freestanding ZrO₂ membrane with (100) faces and 6 cation layers, derived from the centrosymmetric Pbcn polymorph, Miller indices referred to a 5.0 × 5.6 × 5.2 Å cell, 2 H₂O adsorbed per 29 Å² surface cell on each side by HSE06 on r2SCAN+rVV10 geometries (remark: not checked against measurements; the Pbcn crystal isn't quite a minimum; sensitive to the arrangement of H; the k-mesh can miss a band edge) -> electron affinity (from the bulk band edge, mean of both faces) 0.70 eV
isolated slab with 8 metal-atom layers built from bulk P42/nmc Hf₀.₅Zr₀.₅O₂ in the (112) orientation, hkl relative to a 3.6 Å × 3.6 Å × 5.2 Å cell, alternating Hf and Zr cation planes, each surface covered with 1 HF per 37 Å² cell by HSE06 on r2SCAN+rVV10 geometries (remark: not checked against measurements; it may have no barrier to the lower form; sensitive to the arrangement of H; only metastable; the k-mesh can miss a band edge) -> electron affinity (from the bulk band edge, face with the higher vacuum level) 3.59 eV, electron affinity (from the bulk band edge, face with the lower vacuum level) 3.48 eV
free-standing (001) slab of polar orthorhombic (Pca21) HfO₂ with 12 cation layers, polarization along c, 1 OH⁻ adsorbed on the positive surface and 1 H⁺ on the negative surface per 26 Å² cell by r2SCAN+rVV10 (remark: not checked against measurements; sensitive to the arrangement of H; the k-mesh can miss a band edge) -> electron affinity (from the bulk band edge, polarization's positive face) 2.14 eV, electron affinity (from the bulk band edge, polarization's negative face) 1.49 eV